Calculated properties

- MgCuGa2 in Cmcm, slab: large: RPBE (remark: +3.53 eV on another face) adsorption energy of C by RPBE 2.97 eV
- BaCuN in P4_2/mmc: r²SCAN+rVV10 density 6.19 g/cm³, energy above competing phases 90 meV/atom, cohesive energy 4.15 eV/atom, states at Fermi level 0.16 per eV per atom